DFT results

crystal & symmetry & functional & remark & highest zone-center phonon frequency [cm⁻¹] & experiment \\
\hline
YZr$_{4}$TiGe$_{4}$ & P4/m, No. 83 & DFT-PBEsol & without LO-TO splitting & 255 & - \\
TaHf$_{5}$O$_{12}$ & C2/m, No. 12 & PET-OMat-S (machine-learned potential) & without LO-TO splitting & 746 & - \\
Sc$_{2}$FeGa$_{4}$Sn$_{2}$ & I4/mmm, No. 139 & MACE-MPA-0 (machine-learned potential) & without LO-TO splitting & 238 & - \\
wurtzite BeO & P63mc & DFT-PBEsol & without LO-TO splitting & 871 & highest zone-centre phonon 1097 cm⁻¹ (bromellite, Raman) \\